We ran DFT-r2SCAN on an O vacancy holding one H in amorphous In-Ga oxide (In:Ga = 1:1) (+1 charge state, H–Ga and H–In bond lengths 1.62 and 2.01 Å, shortest H···O distance 2.65 Å) (remark: a learned potential made the glass; this method's wavenumbers just missed their lab check) and found that its frequency of the highest harmonic H mode is 1775 cm⁻¹ and its Bader charge on H is -0.46 e.

When the reaction O-H* + HfCp2Me2 → O-Hf(C5H5)Me2* + CpH (HfCp2Me2 = bis(cyclopentadienyl)dimethylhafnium) at a full inhibitor layer of bis(dimethylamino)dimethylsilane (bound by SiMe2(NMe2)2 + H* → SiC4H12N* + C2H7N; 1.7 per nm²), less one molecule per cell, on amorphous HfO2 with 6.7 OH/nm² (1.19 nm² periodic slab model) is calculated with ωB97M-V//r²SCAN+rVV10 (remark: not checked against measurements; from a constrained structure, not a true saddle; one patch of a glass that a learned potential made), the ΔE‡ relative to the separated reactants is 0.92 eV, the ΔE‡ (from the adsorbed state) is 2.22 eV and the change in transition-state energy due to the inhibitor (inhibited − uninhibited, most favorable site on each) is 0.87 eV.

We ran HISS on interstitial hydrogen close to the interface of m-HfO2(001) with amorphous SiO2 (3.4 Å deep in the amorphous SiO2 measured from interface #2, number of bonds: 1 to O for charge +1 e, 1 to Si for charge -1 e) (remark: one site in one model; shallow levels aren't counted; its depth differs with its charge) and found that its equilibrium defect charge state for E_F at the monoclinic HfO2 VBM is 1 e and its lowest-formation-energy charge state for E_F at the conduction band edge of m-HfO2 is -1 e.

We ran ωB97M-V/C-PCM//B3LYP-D4 on the aqueous cleavage of the B-O bond of B(OH)2-OPO(OH)2 (a cluster model of borophosphosilicate glass) by acid hydrolysis with H3O⁺ (3 further explicit waters, etchant at 1 mol/L, associative path) (remark: this method missed its lab check; probably too high, as the hydronium must stay beside the bond) and found that its G(reactant complex) − G(separated reactants) at 25 °C is 18.4 kJ mol⁻¹, its G(TS1) − G(separated reactants) for B–O formation at 25 °C is 47.3 kJ mol⁻¹, its ΔG of the first intermediate (adduct) vs. separated reactants at 25 °C is 44.3 kJ mol⁻¹, its ΔG of the second intermediate vs. separated reactants (adduct, 25 °C) is 53.9 kJ mol⁻¹, its G_rel of the 3rd TS (B-O bond-breaking step, T = 25 °C, zero at isolated reactants) is 52.5 kJ mol⁻¹ and its ΔG_PC relative to isolated reactants (T = 25 °C) is 8.0 kJ mol⁻¹.

We ran r²SCAN+rVV10 on antipolar orthorhombic (Pbca) Hf0.5Zr0.5O2 with Sc on 6.25% of the cation sites and compensating vacancies on 1.56% of the O sites (clamped to the polar phase's (111) plane at +1% biaxial strain, in its own lowest orientation, one quasi-random Hf15Zr15Sc2O63 cell) (remark: not checked against measurements) and found that its relative energy (polar Pca2_1 film = 0) is -10.8 meV per formula unit.

We ran HSE06-D3(BJ)//r²SCAN+rVV10 on the reaction Mo(C6H6)2 → Mo(C6H6)* + C6H6 on AlN(0001) fully covered by NH2 and NH3 in a 3:1 ratio, one per top Al site (1.00 nm² periodic slab model) (remark: r2SCAN+rVV10 missed its lab check on barriers; a lower path may exist; a structure isn't fully relaxed; from a constrained structure, not a true saddle; the polar slab has an unscreened field) and found that its ΔE‡ relative to the separated reactants is 1.77 eV.

We ran DFT-HSE06 on OH_S in free-standing monolayer 1T-HfS2 (remark: such sites, shapes and spins missed their lab check) and found that its μ_spin, net, at charge +1 is 0.0 Bohr magnetons and its μ_spin, net, at charge -1 is 0.0 Bohr magnetons.

When AlMe3 adsorbed on fluorinated α-Al2O3(0001), with 5.1 terminal F and 5.1 bridging F per nm² (intact molecule, surface coverage 0.73 nm^-2) is calculated with r²SCAN+rVV10 (remark: not checked against measurements; partly dissociated, with a bond stretched by over 18%; at best metastable, as a reacted form is lower in r2SCAN+rVV10), the adsorption energy with respect to half a free trimethylaluminum dimer is -1.15 eV.

When the reaction [C5H6O2]H* + HfCp(NMe2)3 → [C5H6O2]Hf(C5H5)(NMe2)2* + HNMe2 (HfCp(NMe2)3 = (cyclopentadienyl)tris(dimethylamido)hafnium) at a full inhibitor layer of acetylacetone (enol) (bound by Hacac → C5H7O2* + ½ H2; 2.5 per nm²) on clean Ru(0001) (1.57 nm² periodic slab model) is calculated with r²SCAN+rVV10, the r‡(H–N) for the reacting atoms is 1.39 Å, the r‡(Hf–O) for the reacting atoms is 4.17 Å, the r‡(O–H) for the reacting atoms is 1.16 Å and the r‡(Hf–N) for the reacting atoms is 2.16 Å.

We ran TASK on r²SCAN geometries on Cd-doped InAs (F-43m, 6.25% of In sites substituted, 1.1×10²¹ cm⁻³) (periodically arranged neutral impurities, cell dimensions from r2SCAN+rVV10 for the undoped crystal, no spin-orbit interaction) (remark: not checked against measurements) and found that its rms hole–impurity matrix element times supercell volume at momentum transfer 0.73 Å⁻¹, 0.26 eV from the band edge is 73 eV Å³.

We ran HSE06+rVV10 on r²SCAN+rVV10 geometries on one Mo atom on free-standing pristine hexagonal bilayer SiO2 (remark: the same calculation in r2SCAN+rVV10 missed its lab check) and found that its adsorption energy at the most stable site, relative to the isolated atom (positive = bound) is 0.16 eV and its saddle-point energy for passing through, measured from the free-atom limit is 1.04 eV.

We ran r²SCAN+rVV10//rev-vdW-DF2 on cyclo[CH(SiH3)CHCHCHCH]* → cyclo[CH(SiH2)CHCHCHCH]* + H* on the Sc/Si-terminated ScSi(010) surface (axes c < a < b) (remark: not checked against measurements; the program warned about an electronic state) and found that its energy of reaction with all species adsorbed separately is -0.12 eV.